Crystal & System & Functional & Remark & Stable charge state at the Ge VBM [e] & Most stable charge state for a Fermi level at the Ge conduction-band edge [e] \\
\hline
interstitial H near the interface of SiO2 on Ge(001) & 2.4 Å into the amorphous SiO2 from interface 2, bonded to 1 O at charge +1, bonded to 1 H at charge -1 & r²SCAN & one site in one model; shallow levels aren't counted; the defect moves or rebonds away from this site; its depth differs with its charge & 1 & -1 \\
near-interface O vacancy with incorporated F in the GeO2/Ge(001) stack & 0.4 Å into the amorphous GeO2 from interface 1 & r²SCAN & one site in one model; shallow levels aren't counted & 1 & 0.00 \\